Crystal	System	Method	Remark	Voronoi atomic spin population ρ [electrons]
elemental silicon-I	Re at a substitutional site, charge 0, spin 1/2, about D2d symmetry, nucleus: Re with 4 Si at 2.37 Å, part of the defect and with the most spin	PBEsol on HSE06 geometries	another electronic state than HSE06's; not a gapped ground state in this method	0.021